Computed values

AlMe2Cl adsorbate on pristine Ru(10-10) (coverage 1.09 per nm², intact) was studied in rev-vdW-DF2 (remark: the same calculation in r2SCAN+rVV10 missed its lab check; counts from the monomer, though the vapour can be largely dimers; at best metastable, as a reacted form is lower in r2SCAN+rVV10), where its adsorption energy (negative if bound) equals -2.66 eV.
The reaction O-H* + Si(nPr)(OMe)3 → O-Si(nPr)(OMe)2* + MeOH (Si(nPr)(OMe)3 = trimethoxy(propyl)silane) on hydroxylated monoclinic ZrO2 (-111) surface with a bridging OH density of 4.5 nm⁻² (1.33 nm² cell) was studied in rev-vdW-DF2//r2SCAN+rVV10 (remark: not checked against measurements), where its reaction energy (from the separated reactants to the adsorbed products) equals -1.73 eV, its reaction energy (from the separated reactants to the separated products) equals -0.90 eV and its desorption energy of the gaseous product equals 0.83 eV.
Within transition-state theory on r2SCAN+rVV10, the reaction Si-Si + H2O → Si-OH + H-Si of one molecule with one Si-Si bond in Si-rich hydrogenated amorphous silicon nitride (a-SiN:H, 13 at.% H, Si52N56H16 supercell) (at one 2.58 Å bond picked as typical, with the attacked Si bonded to 3 N and 1 Si, and the leaving Si to 3 N and 1 Si at angles of 100°, 117° and 123° to the bond) (remark: not checked against measurements; the glass is a bond-switching model; other bonds change too; the highest of 2 saddles; no tunnelling or back reaction) is found to have a log10 of the prefactor in s⁻¹ (including the zero-point term, 25 °C) of 15.5, a log10 of the rate constant in s⁻¹ (once the molecule is beside the bond, 400 °C) of 3.7, a log10 of the rate per bond in s⁻¹ (in equilibrium with the gas at 1 bar, 400 °C) of -7.0, a log10 of the prefactor in s⁻¹ (including the zero-point term, 400 °C) of 14.3, a log10 of the rate constant in s⁻¹ (once the molecule is beside the bond, 900 °C) of 7.9 and a log10 of the rate per bond in s⁻¹ (in equilibrium with the gas at 1 bar, 900 °C) of -1.9.
A Rh substitutional in Si (silicon) (net spin 1 μB at charge 0 and 0 μB at charge -1) was studied in HSE06 (remark: such values missed their lab check), where its emission width at 0 K (hole capture at charge -1) equals 0.13 eV.
Within ωB97M-V//ωB97X-D3(BJ), gas-phase negative ion formation via e⁻ + InCl(NH3) → In(NH3) + Cl⁻ (remark: not checked against measurements) is found to have a thermochemical threshold energy at 0 K of 0.99 eV.
the transition state of the gas-phase oxygen transfer RhCl(CO) + N2O → RhOCl(CO) + N2 (triplet path) was studied in ωB97X-D3(BJ), where its magnitude of the imaginary frequency equals 563 cm-1, its Rh-N distance (shorter additional bond between the two reactants) equals 2.28 Å, its Rh-N Mayer bond order (shorter additional bond between the two reactants) equals 0.22, its Rh-N distance (longer additional bond between the two reactants) equals 3.26 Å, its Rh-N Mayer bond order (longer additional bond between the two reactants) equals 0.13 and its total Hirshfeld charge on the first reactant's atoms equals 0.05 e.
The reaction [C6H13S]* + HfCl4 → Cl* + [C6H13S]HfCl3 at a full inhibitor layer of hexanethiol (bound by HexSH + OH* → C6H13S* + H2O; 4.2 per nm²) on a-HfO2 (6.7 OH/nm²) (1.19 nm² cell, gas at 10 Pa) was studied in transition-state theory on optB88-vdW//r2SCAN+rVV10 (remark: not checked against measurements; from a constrained structure, not a true saddle; one patch of a glass that a learned potential made; the top may be a constrained point on the way into the layer; with estimated vibrations), where its Arrhenius activation energy of the reaction from the adsorbed state (250 °C) equals 0.66 eV, its log10 of the rate constant of the reaction from the adsorbed state in s⁻¹ (250 °C) equals 6.8 and its log10 of the reaction probability per collision (250 °C) equals -5.4.
A Zn atom (bonded to 4 O; 3.89 Å from the defect) at an O vacancy (charge 0; the missing O was bonded to 4 In; nearest metals In at 1.5 Å, In at 2.1 Å, In at 2.2 Å, In at 2.6 Å and Zn at 3.7 Å) in amorphous mixed oxide of indium, gallium and zinc in the atomic proportions 5:1:6 was studied in LAK on r2SCAN geometries (remark: such values missed their lab check; a learned potential made the glass), where its quadrupole coupling C_Q of ⁶⁷Zn equals 13.3 MHz.
Interstitial Pd in MgO (space group Fm-3m) was studied in r²SCAN, where its distance from the Pd atom to its nearest neighbour, O (charge +3) equals 1.91 Å, its distance from the Pd atom to its nearest neighbour, O (charge +2) equals 1.92 Å, its distance from the Pd atom to its nearest neighbour, O (charge +1) equals 1.95 Å and its distance from the Pd atom to its nearest neighbour, O (charge 0) equals 1.98 Å.
ZrO2 with the monoclinic P21/c structure, Y acceptors on 6.25% of the cation sublattice, O-site vacancies (1.56%) providing charge compensation (clamped to the polar phase's (001) plane at +2% biaxial strain, in its own lowest orientation, one quasi-random Zr30Y2O63 cell) was studied in r²SCAN (remark: not checked against measurements), where its mean static permittivity (at fixed strain) equals 19.7, its static permittivity normal to the film (at fixed strain, with its long axis in the film's plane and its twofold axis in the film's plane) equals 21.9, its mean optical permittivity equals 4.74, its lowest principal static permittivity (at fixed strain) equals 17.0, its middle principal static permittivity (at fixed strain) equals 20.1 and its highest principal static permittivity (at fixed strain) equals 22.0.
Within HSE06//r2SCAN+rVV10, the reaction N(g) → N(surface) on initially unpassivated, dimerized germanium (100) in the buckled p(2×2) structure, after adsorbing 9.4 nitrogen atoms per nm² (1.28 nm² cell) (remark: r2SCAN+rVV10 missed its lab check on metals; a rebuilt layer, which a real surface needn't reach) is found to have a mean reaction energy (from zero up to this coverage) of -4.64 eV.
A pair made of the O vacancy and O-site N in tetragonal germania (in its lowest form at each charge) was studied in r²SCAN (remark: the supercell may bias an open shell's anisotropy; not checked against measurements), where its lowest principal value of the elastic dipole (positive if it expands the crystal) (charge +2, Fermi level at the valence band top) equals -1.2 eV, its middle principal value of the elastic dipole (positive if it expands the crystal) (charge +2, Fermi level at the valence band top) equals 10.9 eV and its highest principal value of the elastic dipole (positive if it expands the crystal) (charge +2, Fermi level at the valence band top) equals 13.6 eV.
Within ωB97M-V//ωB97X-D3(BJ), gas-phase abstraction from SiHCl3 by SiH3 to form SiHCl2 and SiH3Cl (remark: this method missed its lab check on activation energies) is found to have an activation enthalpy at 298 K (from separated reactants, doublet path) of 77.0 kJ/mol.
Within rev-vdW-DF2, Ir(cyclo[CCH2CH2CHCHCH2CH2CH])(MeCp) adsorbed on Ir(211) (remark: some starts fell apart, so it may be short-lived) is found to have a shortest bond from adsorbate Ir to surface Ir of 2.55 Å, a shortest bond from adsorbate C to surface Ir of 2.10 Å, a longest C-C bond length within the adsorbate of 1.55 Å and a longest Ir-C bond length within the adsorbate of 2.22 Å.
Within transition-state theory on r2SCAN+rVV10, the reaction OH* + EtOH → OEt* + H2O (EtOH = ethanol) on amorphous WO3 with 4.1 OH/nm² (model of the native oxide on W) (1.46 nm² cell, gas at 10 Pa) (remark: this method missed its lab check on sticking probabilities; one patch of a glass that a learned potential made) is found to have a log10 of the net rate per site in s⁻¹, ignoring competing reactions (150 °C) of -5.4, a log10 of the net rate per site in s⁻¹, ignoring competing reactions (250 °C) of -4.5, a log10 of the net rate per site in s⁻¹, ignoring competing reactions (350 °C) of -3.8 and a log10 of the net rate per site in s⁻¹, ignoring competing reactions (450 °C) of -3.3.
The reaction Zr(NMe2)4 → Zr(NMe2)3* + NMe2* (Zr(NMe2)4 = tetrakis(dimethylamido)zirconium) on bare Co(0001) (0.84 nm² cell, gas at 10 Pa) was studied in transition-state theory on optB88-vdW//r2SCAN+rVV10 (remark: r2SCAN+rVV10 missed its lab check on sticking probabilities; crowded by its periodic images), where its log10 of the rate constant of the reaction from the adsorbed state in s⁻¹ (250 °C) equals 7.8.
Within r²SCAN, a Ga atom (bonded to 5 O; to 4 O without the defect; 2.49 Å from the defect) at interstitial H (charge -1; as a hydroxyl; nearest metals Ga at 2.2 Å, Ga at 2.5 Å, Ga at 2.7 Å, Zn at 2.8 Å and In at 3.0 Å) in amorphous-phase InGaZnO4 (remark: such values missed their lab check; a learned potential made the glass; metals trap two of the electrons, and in HSE06 such forms are almost never as stable as charge +1; includes a lasting rearrangement of the glass; the sign means little, as η is near 1) is found to have a quadrupole coupling C_Q of ⁷¹Ga of 18.4 MHz and a field-gradient asymmetry η of 0.91.
Ge-site Ru in zinc blende Ge0.5Si0.5 (ordered model, neutral, 1e20 defects/cm³) was studied in HSE06 (partly with r2SCAN force constants) + T-matrix and Boltzmann transport (remark: the same calculation in r2SCAN missed its lab check; from a small supercell, whose images affect the defect strongly; the real, disordered material conducts heat much less well), where its mean phonon-defect scattering rate from the force-constant change alone (0.5 THz) equals 0.0043 ns⁻¹, its mean phonon-defect scattering rate from the force-constant change alone (1 THz) equals 0.065 ns⁻¹, its mean phonon-defect scattering rate from the force-constant change alone (1.5 THz) equals 0.32 ns⁻¹, its mean phonon-defect scattering rate from the force-constant change alone (2 THz) equals 1.3 ns⁻¹, its mean phonon-defect scattering rate from the force-constant change alone (3 THz) equals 37 ns⁻¹ and its mean phonon-defect scattering rate from the force-constant change alone (4 THz) equals 35 ns⁻¹.
Al-site Co in ordered Sc0.125Al0.875N (space group Cm) (an ordered alloy, on the 2a site with 4 N neighbours at a mean 1.91 Å) was studied in r2SCAN with HSE06 band edges (remark: less sure for a partly filled d or f shell; the carriers may be the host's own; a charge may not be stable; the host's gap may be too narrow; this method missed its lab check), where its transition level above valence band (+2/+1) equals 0.54 eV and its transition level below conduction band (+2/+1) equals 4.81 eV.
gaseous Mo(CO)6 (name: hexacarbonylmolybdenum) was studied in ωB97M-V//ωB97X-D3(BJ), where its C 2p share of the extra electron's orbital in the relaxed anion equals 54 %, its O 2p share of the extra electron's orbital in the relaxed anion equals 26 %, its Mo 4d share of the extra electron's orbital in the relaxed anion equals 8 %, its C 2s share of the extra electron's orbital in the relaxed anion equals 5 %, its share of the extra electron's orbital in the relaxed anion that lies outside the free atoms' occupied shells equals 6 % and its root-mean-square radius of the extra electron's orbital in the relaxed anion equals 2.3 Å.
O on an interstitial site at the (101) twin boundary in C54-structured TiSi2 (most stable site, one solute atom per 0.80 nm², with a the shortest axis and c the longest) was studied in r²SCAN, where its shortest O-Si distance from the solute equals 1.66 Å, its shortest O-Ti distance from the solute equals 2.16 Å, its Bader charge of the O solute equals -1.75 e and its Voronoi volume of the O solute equals 9.7 Å³.
The reaction O-H* + RuO4 → O-RuO3(OH)* at a full inhibitor layer of 1,3-dimethylimidazol-2-ylidene (bound by IMe + H* → C5H9N2*; 0.7 per nm²) on a-SiO2 (4.1 OH/nm²) (1.45 nm² cell) was studied in r2SCAN+rVV10 (remark: not checked against measurements; one patch of a glass that a learned potential made; the slab has a lower form), where its transition-state energy (relative to the separated reactants) equals 0.78 eV, its activation barrier (from the adsorbed state) equals 1.47 eV, its shift of the transition-state energy by the inhibitor (inhibited less uninhibited surface, each at its best site) equals 0.15 eV and its reaction energy (from the separated reactants to the adsorbed products) equals 0.43 eV.
Within r²SCAN, Ba-doped, O-deficient tetragonal ZrO2 (P42/nmc) with Ba on 3.12% of cation sites and compensating vacancies on 1.56% of O sites (clamped to the polar phase's (001) plane at -1% biaxial strain, in its own lowest orientation, one quasi-random Zr31BaO63 cell) (remark: not checked against measurements) is found to have a calculated band gap (counting any defect levels) of 4.47 eV.
Within optB88-vdW//r2SCAN+rVV10, the reaction Mo(MeCp)(CO)2(NO) → O* + C8H7MoNO2* (Mo(MeCp)(CO)2(NO) = dicarbonyl(methylcyclopentadienyl)(nitrosyl)molybdenum) at a full inhibitor layer of bis(dimethylamino)dimethylsilane (bound by SiMe2(NMe2)2 → SiC6H17N2* + ½ H2; 2.0 per nm²), less one molecule per cell, on bare Mo(110) (1.54 nm² cell) (remark: not checked against measurements) is found to have a reaction energy (from the separated reactants to the adsorbed products) of -9.82 eV.
A free-standing 1.31 nm diameter [111] nanowire of Au (space group Fm-3m) (55 atoms per repeat, 300 K, current along the wire) was studied in PBEsol on rescaled r2SCAN geometries (remark: not checked against measurements), where its ballistic conductance equals 12.6 G₀, its ballistic conductance per cross-sectional area equals 0.738 ×10¹⁵ S/m², its ratio to the bulk's ballistic conductance per area equals 0.862 and its ratio to the bulk's conductivity (at the same constant relaxation time) equals 0.493.
polar Pca2₁ Hf0.5Zr0.5O2 with cation-site fractions of 6.25% Ca and 12.5% Nb (stress-free, one quasi-random Hf13Zr13Nb4Ca2O64 cell, uniform polarization reversal with the polar and spacer layers swapping roles) was studied in r2SCAN+rVV10 (remark: this method missed its lab check; real films switch at far lower fields), where its intrinsic coercive field from the path's steepest slope (forward) equals 9.9 MV/cm and its intrinsic coercive field from the path's steepest slope (backward) equals 9.9 MV/cm.
Within LC-ωPBE-D3(BJ)/SMD//B3LYP-D4, the NH3-induced splitting of the Si–N bond in a water-solvated silicon nitride cluster (Si(OH)3-N(SiH3)2) (3 further explicit waters, etchant at 1 mol/L, associative path) (remark: this method missed its lab check; in ωB97M-V/SMD it lies below a neighboring minimum, so is no barrier from that side) is found to have a Gibbs energy of the second transition state relative to the separated reactants (Si-N breaks, 25 °C) of 89.3 kJ/mol.
wurtzite AlN co-doped with Mg (8.33% of cation sites) and Zr (8.33% of cation sites) ((0001) film at -2% biaxial strain, one quasi-random Al40Mg4Zr4N48 cell) was studied in PBEsol (remark: not checked against measurements), where its longitudinal sound speed along c at open circuit equals 9.96 km/s.
Within PBEsol, a 6-atom Al cluster on Ag(111) (lowest form found, unreacted with the surface) (remark: the same calculation in r2SCAN+rVV10 missed its lab check) is found to have a binding energy per atom against isolated adatoms (positive if bound) of 0.67 eV, an energy to detach one atom as an isolated adatom of 0.99 eV, an energy per atom relative to the bulk metal of 0.25 eV, a binding energy per atom against free atoms (positive if bound) of 3.56 eV, an energy to split into adsorbed clusters of 4 and 2 atoms of 1.49 eV and an energy to split into adsorbed clusters of 3 and 3 atoms of 1.58 eV.
A surface O atom (bonded to 3 Ti; level with the adsorbate-free surface's top heavy atom) beside reacted O2 (turned into HO2 (with H from the slab, on Ti)) on TiN(111) covered by 2/3 ML O + 1/3 ML OH, both on the N sites that continue the bulk lattice (coverage 1.08 per nm²) was studied in r2SCAN ΔSCF on r2SCAN+rVV10 geometries (remark: its lab check passed, but had no case like this; an idealized termination; other products may be lower), where its core-level O 1s binding energy (from the Fermi level, calibrated to one measured line) equals 530.65 eV.
surface-bound CH3C(CH2)(CH3)N on aluminum-terminated Al3Ta(110) was studied in optB88-vdW//rev-vdW-DF2 (remark: the same calculation in rev-vdW-DF2 missed its lab check), where its formation energy (against CH4(g), NH3(g) and H2(g)) equals 2.20 eV.
Within rev-vdW-DF2, CH3C(CH2)OH on the Al/Rh-terminated (110) surface of RhAl (remark: this method missed its lab check on binding energies) is found to have a harmonic free energy of adsorption at 10 Pa (200 °C) of 0.24 eV, a harmonic free energy of adsorption at 10 Pa (300 °C) of 0.52 eV and a harmonic free energy of adsorption at 10 Pa (400 °C) of 0.79 eV.